Calculations on the (100) surface plane of In₃N₂As (Imm2, no. 44) (film thickness 5.6 Å) with DFT (PBEsol) yield an EA of 4.45 eV.